Calculated properties

PBE run on Cd₂CaAs₂ [P3̄m1, no. 164], ε_biax = -1% in the (0001) plane finished: lattice parameter a = 4.407 Å, lattice constant c = 7.278 Å, density = 5.626 g/cm3, average distance from each atom to its closest neighbor = 2.790 Å, minimum first-shell coordination distance d_min of As = 2.721 Å, longest center-to-vertex distance in the As coordination polyhedron = 3.066 Å; vs lab value: unstrained Cd2CaAs2 (CaAl2Si2 type, P-3m1): a = 4.391, c = 7.184 Å (X-ray diffraction), density = 5.74 g/cm³ (X-ray density, X-ray diffraction)
PBE+U run on TlRhEu [Pnma, no. 62] finished: lattice parameter a = 7.633 Å, unit-cell parameter b = 4.417 Å, lattice constant c = 8.697 Å
PBEsol run on TiSiN₂O [Cc, no. 9], uniaxially strained by -1% along [001] finished: lattice parameter a = 9.558 Å, unit-cell parameter b = 5.829 Å, lattice constant c = 5.035 Å, density = 2.841 g/cm3, average distance from each atom to its closest neighbor = 1.709 Å, minimum first-shell coordination distance d_min of Ti = 1.811 Å
PBEsol run on ZrTe₅, 2D slab finished: lattice parameter a = 3.975 Å, unit-cell parameter b = 13.64 Å, average distance from each atom to its closest neighbor = 2.882 Å, geometric thickness (center to center of the outermost atoms) = 5.177 Å